DFT results

alpha-Ga2O3, point defect Mg_Ga, charge +1, no free-carrier scattering, 1e20 defects/cm³, averaged over directions by HSE06 (partly with r²SCAN force constants) + T-matrix and Boltzmann transport (remark: the same calculation in r2SCAN missed its lab check on dopants that give free carriers) => lattice thermal conductivity at 300 K (with only the defect's mass change) 14.4 W/(m K)
β-Si3N4, point defect Na_i, charge +1, no free-carrier scattering, averaged over directions by r²SCAN + T-matrix and Boltzmann transport (remark: this method missed its lab check on dopants that give free carriers; the defect's scattering is probably a little low; this method makes the pure crystal's conductivity far too high; rough, as an atom is too loosely held to be harmonic) => lattice thermal conductivity at 300 K (1e17 defects/cm³) 205 W/(m K), lattice thermal conductivity at 300 K (1e18 defects/cm³) 204 W/(m K), lattice thermal conductivity at 300 K (1e19 defects/cm³) 195 W/(m K), lattice thermal conductivity at 300 K (1e20 defects/cm³) 149 W/(m K), lattice thermal conductivity at 300 K (1e21 defects/cm³) 67.5 W/(m K)